DFT results

With r²SCAN, we obtain for hexagonal Hf3Al3C5 (P6_3/mmc) an elongation ratio of the Wulff shape of 1, a Wulff shape flatness of 1.214, a Wulff area fraction of the main facet family of 50 %, a mean specific surface energy of the Wulff polyhedron of 2.21 J/m² and an energy of formation for a particle 5 nanometres in size of -0.489 eV/atom.

With r²SCAN, we obtain for orthorhombic Sc6GeS4 (Cmcm) an elongation ratio of the Wulff shape of 1.19, a Wulff shape flatness of 1.05, a Wulff area fraction of the main facet family of 54 %, a mean specific surface energy of the Wulff polyhedron of 0.932 J/m², an energy of formation for a particle 5 nanometres in size of -1.604 eV/atom and a sphericity of the Wulff shape of 0.88.

Calculations on orthorhombic TiNb4Mo3 (Pmmm) with r²SCAN yield an elongation ratio of the Wulff shape of 1.01, a Wulff shape flatness of 1, a mean specific surface energy of the Wulff polyhedron of 2.60 J/m², an energy of formation for a particle 5 nanometres in size of 0.256 eV/atom and a sphericity of the Wulff shape of 0.96.

With r²SCAN+rVV10, we obtain for Sc3Cu4Ge4 (Immm) an elongation ratio of the Wulff shape of 1.03, a Wulff shape flatness of 1.13, a Wulff area fraction of the main facet family of 38 %, a mean specific surface energy of the Wulff polyhedron of 1.65 J/m², an energy of formation for a particle 5 nanometres in size of -0.429 eV/atom and a sphericity of the Wulff shape of 0.95.

Calculations on RhIn2 (P4/mmm) with r²SCAN yield an elongation ratio of the Wulff shape of 1.06, a Wulff shape flatness of 1, a Wulff area fraction of the main facet family of 46 %, a mean specific surface energy of the Wulff polyhedron of 0.91 J/m², an energy of formation for a particle 5 nanometres in size of -0.268 eV/atom and a sphericity of the Wulff shape of 0.93.

Calculations on triclinic HgIn6Te4 (P-1) with r²SCAN+rVV10 yield an elongation ratio of the Wulff shape of 1.01, a Wulff shape flatness of 1.05, a Wulff area fraction of the main facet family of 12 %, a mean specific surface energy of the Wulff polyhedron of 0.375 J/m², an energy of formation for a particle 5 nanometres in size of -0.136 eV/atom and a sphericity of the Wulff shape of 0.95.

Calculations on tetragonal Sc4AsS3 (I4/mmm) with r²SCAN+rVV10 yield an elongation ratio of the Wulff shape of 1, a Wulff shape flatness of 1.01, a mean specific surface energy of the Wulff polyhedron of 0.81 J/m², an energy of formation for a particle 5 nanometres in size of -1.889 eV/atom, a sphericity of the Wulff shape of 0.81 and a {001} Wulff area fraction of 33.6 %.

Calculations on tetragonal Ta2VO6 (P4_2/mnm) with r²SCAN yield an elongation ratio of the Wulff shape of 1.29, a Wulff shape flatness of 1, a Wulff area fraction of the main facet family of 48 %, a mean specific surface energy of the Wulff polyhedron of 1.36 J/m², an energy of formation for a particle 5 nanometres in size of -2.845 eV/atom and a sphericity of the Wulff shape of 0.92.

Calculations on Sc5Ti3N8 (R-3m) with r²SCAN+rVV10 yield an elongation ratio of the Wulff shape of 1, a Wulff shape flatness of 1, a Wulff area fraction of the main facet family of 100 %, a mean specific surface energy of the Wulff polyhedron of 1.679 J/m² and an energy of formation for a particle 5 nanometres in size of -2.007 eV/atom.

Calculations on YIr3B2 (P6/mmm) with r²SCAN yield an elongation ratio of the Wulff shape of 1, a Wulff shape flatness of 1.186, a Wulff area fraction of the main facet family of 28 %, a mean specific surface energy of the Wulff polyhedron of 2.04 J/m², an energy of formation for a particle 5 nanometres in size of -0.542 eV/atom and a sphericity of the Wulff shape of 0.96.

Calculations on monoclinic Sr3Ac2Sn4 (P2_1/c) with r²SCAN+rVV10 yield an elongation ratio of the Wulff shape of 1.04, a Wulff shape flatness of 1.011, a Wulff area fraction of the main facet family of 19 %, a mean specific surface energy of the Wulff polyhedron of 0.90 J/m² and an energy of formation for a particle 5 nanometres in size of -0.620 eV/atom.

With r²SCAN, we obtain for rutile MgF2 an elongation ratio of the Wulff shape of 1.101, a Wulff shape flatness of 1, a Wulff area fraction of the main facet family of 46 %, a mean specific surface energy of the Wulff polyhedron of 0.85 J/m², an energy of formation for a particle 5 nanometres in size of -3.760 eV/atom and a sphericity of the Wulff shape of 0.92.

With r²SCAN, we obtain for FeCo2Sn3 (Cmmm) an elongation ratio of the Wulff shape of 1.05, a Wulff shape flatness of 1.032, a Wulff area fraction of the main facet family of 34 %, a mean specific surface energy of the Wulff polyhedron of 1.04 J/m², an energy of formation for a particle 5 nanometres in size of 0.204 eV/atom and a sphericity of the Wulff shape of 0.93.

Calculations on orthorhombic Ag5Cd3 (Cmmm) with r²SCAN+rVV10 yield an elongation ratio of the Wulff shape of 1.01, a Wulff shape flatness of 1, a mean specific surface energy of the Wulff polyhedron of 1.12 J/m², an energy of formation for a particle 5 nanometres in size of 0.093 eV/atom and a sphericity of the Wulff shape of 0.95.

With r²SCAN+rVV10, we obtain for Heusler Ni2ZrIn an elongation ratio of the Wulff shape of 1, a Wulff shape flatness of 1, a mean specific surface energy of the Wulff polyhedron of 1.93 J/m², an energy of formation for a particle 5 nanometres in size of -0.213 eV/atom and a sphericity of the Wulff shape of 0.93.

Calculations on tetragonal NiNb2O6 (P4_2/mnm) with r²SCAN+U yield an elongation ratio of the Wulff shape of 1.22, a Wulff shape flatness of 1, a Wulff area fraction of the main facet family of 25 %, a mean specific surface energy of the Wulff polyhedron of 1.17 J/m², an energy of formation for a particle 5 nanometres in size of -2.516 eV/atom and a sphericity of the Wulff shape of 0.96.

Calculations on rhombohedral La2SI2 (R-3m) with r²SCAN+rVV10 yield an elongation ratio of the Wulff shape of 1, a Wulff shape flatness of 4.895, a Wulff area fraction of the main facet family of 69 %, a mean specific surface energy of the Wulff polyhedron of 0.25 J/m² and an energy of formation for a particle 5 nanometres in size of -1.918 eV/atom.

With r²SCAN+rVV10, we obtain for tetragonal KAuGa3 (I4mm) an elongation ratio of the Wulff shape of 1, a Wulff shape flatness of 1.02, a Wulff area fraction of the main facet family of 37 %, a mean specific surface energy of the Wulff polyhedron of 0.72 J/m², an energy of formation for a particle 5 nanometres in size of -0.118 eV/atom and a sphericity of the Wulff shape of 0.95.

With r²SCAN+rVV10, we obtain for rhombohedral NaSbTe2 (R-3m) an elongation ratio of the Wulff shape of 1.01, a Wulff shape flatness of 1, a Wulff area fraction of the main facet family of 49 %, a mean specific surface energy of the Wulff polyhedron of 0.34 J/m², an energy of formation for a particle 5 nanometres in size of -0.445 eV/atom and a sphericity of the Wulff shape of 0.92.

Calculations on LiNi3Ga (Pnma) with r²SCAN yield an elongation ratio of the Wulff shape of 1.07, a Wulff shape flatness of 1.04, a mean specific surface energy of the Wulff polyhedron of 1.57 J/m², an energy of formation for a particle 5 nanometres in size of -0.051 eV/atom and a sphericity of the Wulff shape of 0.96.

Calculations on Ba6Sn2O (P21/c) with r²SCAN+rVV10 yield an elongation ratio of the Wulff shape of 1.03, a Wulff shape flatness of 1.04, a Wulff area fraction of the main facet family of 30 %, a mean specific surface energy of the Wulff polyhedron of 0.46 J/m², an energy of formation for a particle 5 nanometres in size of -0.973 eV/atom and a sphericity of the Wulff shape of 0.916.

Calculations on tetragonal MnGaGe (P4/nmm) with r²SCAN yield an elongation ratio of the Wulff shape of 1.13, a Wulff shape flatness of 1, a Wulff area fraction of the main facet family of 51 %, a mean specific surface energy of the Wulff polyhedron of 1.00 J/m², an energy of formation for a particle 5 nanometres in size of 0.011 eV/atom and a sphericity of the Wulff shape of 0.95.

With r²SCAN, we obtain for orthorhombic MnPd2 (Pnma) an elongation ratio of the Wulff shape of 1.01, a Wulff shape flatness of 1.013, a Wulff area fraction of the main facet family of 31 %, a mean specific surface energy of the Wulff polyhedron of 1.63 J/m², an energy of formation for a particle 5 nanometres in size of -0.261 eV/atom and a sphericity of the Wulff shape of 0.94.

With r²SCAN, we obtain for orthorhombic Mo3CoB3 (Cmcm) an elongation ratio of the Wulff shape of 1.01, a Wulff shape flatness of 1.01, a Wulff area fraction of the main facet family of 26 %, a mean specific surface energy of the Wulff polyhedron of 3.272 J/m², an energy of formation for a particle 5 nanometres in size of -0.221 eV/atom and a sphericity of the Wulff shape of 0.95.

Calculations on tetragonal Na14AuCd (P4/mmm) with r²SCAN+rVV10 (remark: with most of the surface rearranged) yield an elongation ratio of the Wulff shape of 1, a Wulff shape flatness of 1.002, a mean specific surface energy of the Wulff polyhedron of 0.29 J/m², an energy of formation for a particle 5 nanometres in size of 0.052 eV/atom and a sphericity of the Wulff shape of 0.96.

With r²SCAN, we obtain for HoScO3 (Pnma) an elongation ratio of the Wulff shape of 1.03, a Wulff shape flatness of 1.05, a Wulff area fraction of the main facet family of 64 %, a mean specific surface energy of the Wulff polyhedron of 1.42 J/m², an energy of formation for a particle 5 nanometres in size of -3.747 eV/atom and a sphericity of the Wulff shape of 0.926.

With r²SCAN+rVV10, we obtain for tetragonal KAg2SbS4 (I-42m) an elongation ratio of the Wulff shape of 1, a Wulff shape flatness of 1.08, a Wulff area fraction of the main facet family of 44 %, a mean specific surface energy of the Wulff polyhedron of 0.33 J/m², an energy of formation for a particle 5 nanometres in size of -0.412 eV/atom and a sphericity of the Wulff shape of 0.89.

With r²SCAN+rVV10, we obtain for orthorhombic perovskite YScO3 an elongation ratio of the Wulff shape of 1.03, a Wulff shape flatness of 1.03, a Wulff area fraction of the main facet family of 60 %, a mean specific surface energy of the Wulff polyhedron of 1.613 J/m², an energy of formation for a particle 5 nanometres in size of -3.760 eV/atom and a sphericity of the Wulff shape of 0.93.

Calculations on Li5SnP3 (C2/c) with r²SCAN yield an elongation ratio of the Wulff shape of 1.13, a Wulff shape flatness of 1.1, a Wulff area fraction of the main facet family of 59 %, a mean specific surface energy of the Wulff polyhedron of 0.41 J/m², an energy of formation for a particle 5 nanometres in size of -0.563 eV/atom and a sphericity of the Wulff shape of 0.84.

With r²SCAN, we obtain for Co4Ir3 (Immm) an elongation ratio of the Wulff shape of 1.01, a Wulff shape flatness of 1.02, a mean specific surface energy of the Wulff polyhedron of 2.202 J/m² and an energy of formation for a particle 5 nanometres in size of 0.304 eV/atom.

With r²SCAN, we obtain for monoclinic LiTl3O2 (C2/m) an elongation ratio of the Wulff shape of 2.022, a Wulff shape flatness of 1.36, a Wulff area fraction of the main facet family of 32 %, a mean specific surface energy of the Wulff polyhedron of 0.13 J/m², an energy of formation for a particle 5 nanometres in size of -0.955 eV/atom and a sphericity of the Wulff shape of 0.83.

With r²SCAN+rVV10, we obtain for Bi2Mg4O9 (P-3c1) an elongation ratio of the Wulff shape of 1, a Wulff shape flatness of 1.02, a Wulff area fraction of the main facet family of 48 %, a mean specific surface energy of the Wulff polyhedron of 1.52 J/m², an energy of formation for a particle 5 nanometres in size of -1.963 eV/atom and a sphericity of the Wulff shape of 0.964.